Simulation summary

When SrPb2MgNb2O9 in P-3m1 is calculated with PW91 (remark: doubtful), the hole mass (harmonic mean over directions) is 1.651 m_e.
When the (100) surface plane of YAl<sub>2</sub>N<sub>3</sub> in P2<sub>1</sub>/m (16.7 Å film) is calculated with r²SCAN, the ionization energy is 2.84 eV.
When the (010) surface plane of CdCrTe<sub>2</sub> in R3m (4.5 Å film) is calculated with PBEsol, the surface energy is 0.29 J/m2.
When the (110) surface plane of gamma-TiAl in P4/mmm (6.0 Å film) is calculated with LDA, the work function is 4.16 eV.
We ran HSE06 on ordered SnS<sub>0.5</sub>Se<sub>0.5</sub> in R-3m (remark: doubtful: the k-points may have missed a band edge, or a crossing of bands) and found that its computed band gap is 0.30 eV.
When a substitutional N impurity at the O site (1-fold site) in tetragonal PbTiO<sub>3</sub> (under +0.5% of biaxial strain in the (001) plane, 5.56% N) is calculated with PBE, the computed gap between filled and empty levels is 0.000 eV.
We ran PBE on the (010) surface plane of BiSbO<sub>4</sub> in Cmmm (7.4 Å film) and found that its electron affinity is 4.52 eV.
When the (10-10) surface plane of InScS<sub>3</sub> in P6<sub>3</sub>/mmc (14.4 Å film) is calculated with rev-vdW-DF2 (remark: doubtful: it includes the strain energy of another functional's geometry), the surface energy is 0.63 J/m2.